According to r²SCAN+rVV10 with HSE06 band edges, the point defect Si_i in As4 Se8 Si1 (space group No. 216) (in the growth regime where the defect forms most readily) (remark: further charges may be stable) has an energy of defect formation with the Fermi level at the gap centre of 2.29 eV.